Computed values

r2SCAN run on Mg2IrGe [P63/mmc] finished: elastic constant (C11) = 242 GPa, elastic constant (C12) = 120 GPa, elastic constant (C13) = 48.8 GPa, elastic constant (C33) = 147 GPa, elastic constant (C44) = 64.7 GPa
r2SCAN run on Sr2TaPt7P3 [I-4m2] finished: elastic constant (C11) = 207 GPa, elastic constant (C12) = 119 GPa, elastic constant (C13) = 128 GPa, elastic constant (C33) = 238 GPa, elastic constant (C44) = 71.2 GPa, elastic constant (C66) = 16.0 GPa
r²SCAN+U run on NiGaCrO4 [P4122] finished: bulk modulus = 214 GPa
r2SCAN run on SrSn [Pnma] finished: computed band gap = 0.00 eV
r²SCAN+rVV10 run on ZnIn2S4 [P2/m] finished: hole density of states mass = 3.2 m_e, effective density of valence states at 300 K = 1.4e+20 per cm³, distance to the next valence band = 0.10 eV
r2SCAN run on Pt5Al3 [Cmmm] (remark: metallic, and in good metals electrons carry most of the heat) finished: bulk over shear modulus = 2.77, longitudinal sound speed = 4.69 km/s, transverse sound speed = 2.31 km/s, mean sound speed = 2.60 km/s, Debye temperature = 317 K, minimum lattice thermal conductivity = 0.87 W/(m K)
r2SCAN run on Ta4RhSi [P4/mcc] finished: states at the Fermi level per eV per atom of its element (Ta 5d) = 1.20, states at the Fermi level per eV per atom of its element (Rh 4d) = 0.45, states at the Fermi level per eV per atom of its element (Si 3p) = 0.11
r²SCAN+rVV10 run on Na2MnNpTe4 [P2/m] finished: magnetisation = 0.39 T, spin polarisation at Fermi level = 100 %
r2SCAN run on Ti3Ga2O [P4132] finished: states at the Fermi level per eV per atom of its element (Ti 3d) = 0.38, states at the Fermi level per eV per atom of its element (Ga 4s) = 0.012, states at the Fermi level per eV per atom of its element (Ga 4p) = 0.059, states at the Fermi level per eV per atom of its element (O 2p) = 0.023
r²SCAN+rVV10 run on Ba3Au4Bi2 [C2/m] finished: nearest neighbours (Au–Au) = 2.72 Å, nearest neighbours (Au–Bi) = 2.84 Å, nearest neighbours (Ba–Au) = 3.53 Å
HSE06 run on FeRu2(CO)6Cl6·8H2O [P-1] finished: computed least direct gap = 2.78 eV
r²SCAN+U+rVV10 run on Li2Co(CO3)2·4H2O [C2/c] finished: hole mass (along a) = 10 m_e, hole mass (along b) = 15 m_e
r2SCAN run on Rb2Sr(CO3)2 [R-3m] finished: energy above hull = 5 meV/atom, cohesive energy = 5.38 eV/atom, density = 3.61 g/cm³
r2SCAN run on La8Si5Bi [I-4] finished: shear modulus = 29.0 GPa, Young's modulus = 73.4 GPa, Poisson ratio = 0.26, density = 5.77 g/cm³, hydrostatic bulk modulus = 51.7 GPa, universal anisotropy index = 0.17
r2SCAN run on ZrNiIr [P63/mmc] finished: permittivity at 633 nm (ε1) = 4.5, permittivity at 633 nm (ε2) = 24
r2SCAN run on Mg8GaAl2 [Immm] finished: interband ε2 (0.5 eV) = 77, interband ε2 (0.75 eV) = 36, interband ε2 (1 eV) = 27, interband ε2 (1.25 eV) = 47, interband ε2 (1.5 eV) = 79, interband ε2 (2 eV) = 34